Simulation summary

When the reaction Mo(CO)6 → Mo(CO)5* + CO* at a full inhibitor layer of hexanethiol (bound by HexSH → C6H13S* + ½ H2; 5.6 per nm²) on clean TiN(100) (1.78 nm² cell, gas at 10 Pa) is calculated with transition-state theory on rev-vdW-DF2//r²SCAN+rVV10 (remark: not checked against measurements; from a constrained structure, not a true saddle; its electronic state is in doubt; the final products' energy is unknown; with estimated vibrations), the log10 of the net rate per site in s⁻¹, ignoring competing reactions (150 °C) is -104.1, the log10 of the net rate per site in s⁻¹, ignoring competing reactions (250 °C) is -84.6 and the log10 of the net rate per site in s⁻¹, ignoring competing reactions (350 °C) is -71.3.

When the reaction C4H9S* → C4H9* + S* at a full inhibitor layer of butanethiol (bound by BuSH → C4H9S* + ½ H2; 5.9 per nm²) on bare Cu(100) slab (1.01 nm² cell) is calculated with RPBE//r²SCAN+rVV10 (remark: r2SCAN+rVV10 missed its lab check on layers' densities and losses), the activation barrier is 0.79 eV.

When the reaction O-H* + HfCp(NMe2)3 → O-Hf(C5H5)(NMe2)2* + HNMe2 (HfCp(NMe2)3 = (cyclopentadienyl)tris(dimethylamido)hafnium) at a full inhibitor layer of trimethoxy(phenyl)silane (bound by SiPh(OMe)3 + H* → SiC8H11O2* + CH4O; 2.5 per nm²) on a-HfO2 (6.7 OH/nm²) (1.19 nm² cell, gas at 10 Pa) is calculated with transition-state theory on ωB97M-V//r²SCAN+rVV10 (remark: not checked against measurements; a structure isn't fully relaxed; from a constrained structure, not a true saddle; one patch of a glass that a learned potential made; with estimated vibrations), the log10 of the rate constant of the reaction from the adsorbed state in s⁻¹ (250 °C) is -46.4.

We ran transition-state theory on optB88-vdW//r²SCAN+rVV10 on H2 adsorbed on O-Ru(C6H6)(chd·H)*-modified a-Al2O3 (7.2 OH per square nanometre), the chemisorbed product of O-H* + Ru(C6H6)(chd) → O-Ru(C6H6)(chd·H)* (1.11 nm² cell, gas at 10 Pa) (remark: not checked against measurements; one patch of a glass that a learned potential made; the slab has a lower form) and found that its log10 of the equilibrium fractional coverage by the intact molecule, ignoring reactions (250 °C) is -7.4.

When the reaction Ru(tmm)(CO)3 → Ru(tmm)(CO)2* + CO* (Ru(tmm)(CO)3 = tricarbonyl(trimethylenemethane)ruthenium) at a full inhibitor layer of pyridine (bound by pyridine → C5H4N* + ½ H2; 4.2 per nm²), less one molecule per cell, on bare Pt(111) slab (1.67 nm² cell) is calculated with optB88-vdW//r²SCAN+rVV10 (remark: not checked against measurements; the inhibitors move aside, over an unknown barrier; the top may be a constrained point on the way into the layer), the transition-state energy (relative to the separated reactants) is -0.04 eV and the shift of the transition-state energy by the inhibitor (inhibited less uninhibited surface, each at its best site) is 2.99 eV.

When the reaction MoOCl4 → MoOCl3* + Cl* (opening one of the surface's Si-O bonds) on α-cristobalite SiO2(101) with 4.9 Cl per nm² (1.63 nm² cell, gas at 10 Pa) is calculated with transition-state theory on r²SCAN+rVV10 (remark: this method missed its lab check on sticking probabilities; a lower path may exist; the product can fall back, so it assumes a further step that takes 1 s; with estimated vibrations), the log10 of the net rate per site in s⁻¹, ignoring competing reactions (150 °C) is -37.8, the log10 of the net rate per site in s⁻¹, ignoring competing reactions (250 °C) is -30.8, the log10 of the net rate per site in s⁻¹, ignoring competing reactions (350 °C) is -26.4 and the log10 of the net rate per site in s⁻¹, ignoring competing reactions (450 °C) is -24.4.

When the reaction MoO2Cl2 → MoO2Cl2* (between the inhibitors) at a full inhibitor layer of hexanethiol (bound by HexSH → C6H13S* + ½ H2; 5.9 per nm²) on bare Mo(110) slab (1.54 nm² cell, gas at 10 Pa) is calculated with transition-state theory on r²SCAN+rVV10 (remark: not checked against measurements; from a constrained structure, not a true saddle; the inhibitors move aside, over an unknown barrier; the top may be a constrained point on the way into the layer; with estimated vibrations), the Arrhenius activation energy of the reaction from the adsorbed state (400 °C) is 1.88 eV, the log10 of the prefactor of the reaction from the adsorbed state in s⁻¹ (400 °C) is 12.2, the log10 of the rate constant of the reaction from the adsorbed state in s⁻¹ (400 °C) is -1.9 and the log10 of the reaction probability per collision (400 °C) is -14.3.

When the reaction Ru(acac)2(CO)2 → RuC12H14O6* (in which its C bonds to the surface's O; Ru(acac)2(CO)2 = bis(acetylacetonato)dicarbonylruthenium) on a-TiO2 (4.1 OH/nm²) (1.46 nm² cell, gas at 10 Pa) is calculated with transition-state theory on r²SCAN+rVV10 (remark: this method missed its lab check on sticking probabilities; a lower, reacted state exists; one patch of a glass that a learned potential made; with estimated vibrations), the log10 of the prefactor of the reaction from the adsorbed state in s⁻¹ (250 °C) is 13.2 and the log10 of the rate constant of the reaction from the adsorbed state in s⁻¹ (250 °C) is 2.3.

We ran r²SCAN+rVV10 on the reaction C2H5S2* → C2H4 + HS* + S* at a full inhibitor layer of 1,2-ethanedithiol (bound by ethanedithiol → C2H5S2* + ½ H2; 3.2 per nm²) on bare Ru(0001) slab (1.57 nm² cell) and found that its Bader charge of the reacting C atom at the transition state is -0.04 e.

We ran transition-state theory on r²SCAN+rVV10 on the reaction O-H* + Hf(NMe2)4 → O-Hf(NMe2)3* + HNMe2 (Hf(NMe2)4 = tetrakis(dimethylamido)hafnium) at a full inhibitor layer of 3-hexyne (bound by hexyne + H* → C6H11*; 2.8 per nm²) on wurtzite CoO(0001) with 5.7 bridging OH per nm² (a model of cobalt's native oxide) (1.40 nm² cell, gas at 10 Pa) (remark: not checked against measurements; from a constrained structure, not a true saddle; with estimated vibrations) and found that its log10 of the prefactor of the reaction from the adsorbed state in s⁻¹ (250 °C) is 9.9 and its log10 of the rate constant of the reaction from the adsorbed state in s⁻¹ (250 °C) is -29.1.

We ran transition-state theory on rev-vdW-DF2//r²SCAN+rVV10 on the reaction [C4H9O3P]H* + HfCl4 → [C4H9O3P]HfCl3* + HCl at a full inhibitor layer of butylphosphonic acid (bound by BuPO3H2 → PC4H10O3* + ½ H2; 5.2 per nm²), less one molecule per cell, on clean distorted cubic-phase TaN(100) (1.54 nm² cell, gas at 10 Pa) (remark: not checked against measurements; from a constrained structure, not a true saddle; its electronic state is in doubt; the ideal slab's distortion is peculiar to this cell; the reference layer relaxed to a lower form; with estimated vibrations) and found that its log10 of the net rate per site in s⁻¹, ignoring competing reactions (150 °C) is -20.9, its log10 of the net rate per site in s⁻¹, ignoring competing reactions (250 °C) is -17.1 and its log10 of the net rate per site in s⁻¹, ignoring competing reactions (350 °C) is -14.5.

We ran transition-state theory on HSE06-D3(BJ)//r²SCAN+rVV10 on the reaction Ru(acac)(CO)2* + H2 → RuH(CO)2* + Hacac on Cu2O(100) with 5.6 bridging OH per nm² (a model of copper's native oxide), carrying the product of O-H* + Ru(acac)2(CO)2 → O-Ru(acac)(CO)2* + Hacac (1.43 nm² cell, gas at 10 Pa) (remark: not checked against measurements; a lower path may exist; the precursor's own reaction is doubtful; the reference surface relaxed to a lower form; the surface rearranged as it relaxed) and found that its Arrhenius activation energy of the reaction from the adsorbed state (250 °C) is 1.34 eV, its log10 of the rate constant of the reaction from the adsorbed state in s⁻¹ (250 °C) is -0.3, its log10 of the reverse rate constant in s⁻¹ (250 °C) is -1.9 and its log10 of the reaction probability per collision (250 °C) is -7.5.

When the reaction Ge-H* + HfCp(NMe2)3 → Ge-Hf(C5H5)(NMe2)2* + HNMe2 (HfCp(NMe2)3 = (cyclopentadienyl)tris(dimethylamido)hafnium) on (2×1)-reconstructed Si0.5Ge0.5(100) with each dimer atom capped by one H (1.22 nm² cell) is calculated with optB88-vdW//r²SCAN+rVV10 (remark: r2SCAN+rVV10 missed its lab check on barriers; one random arrangement of the alloy), the activation barrier (from the adsorbed state) is 0.28 eV and the transition-state energy (relative to the separated reactants) is -0.59 eV.

When the reaction C2H5S* + H2O → EtSH + OH* at a full inhibitor layer of ethanethiol (bound by EtSH → C2H5S* + ½ H2; 6.1 per nm²) on bare W(110) slab (1.48 nm² cell) is calculated with r²SCAN+rVV10 (remark: this method missed its lab check on layers' densities and losses), the activation barrier (from the adsorbed state) is 0.40 eV, the transition-state energy (relative to the separated reactants) is 0.28 eV, the reaction energy (from the separated reactants to the adsorbed products) is 0.07 eV, the reaction energy (from the separated reactants to the separated products) is 1.47 eV and the desorption energy of the gaseous product is 1.40 eV.

We ran rev-vdW-DF2//r²SCAN+rVV10 on tetrakis(dimethylamido)hafnium adsorbed on a full inhibitor layer of octylphosphonic acid (bound by OctPO3H2 + NH2* → PC8H18O3* + NH3; 4.3 per nm²) on amorphous Si3N4 with 4.3 NH2 and 4.3 NH per nm² (1.16 nm² cell) (remark: not checked against measurements; one patch of a glass that a learned potential made; the slab has a lower form) and found that its molecular adsorption energy (negative if bound) is -0.52 eV.

We ran rev-vdW-DF2//r²SCAN+rVV10 on the reaction Zr(NMe2)4 → Zr(NMe2)3* + NMe2* (Zr(NMe2)4 = tetrakis(dimethylamido)zirconium) at a full inhibitor layer of aniline (bound by aniline + OH* → C6H6N* + H2O; 2.3 per nm²), less one molecule per cell, on hydroxylated ZrO2(-111) in the monoclinic phase, with 4.5 bridging OH/nm² (1.33 nm² cell) (remark: not checked against measurements) and found that its transition-state energy (relative to the separated reactants) is -1.22 eV, its activation barrier (from the adsorbed state) is 0.37 eV and its shift of the transition-state energy by the inhibitor (inhibited less uninhibited surface, each at its best site) is -0.17 eV.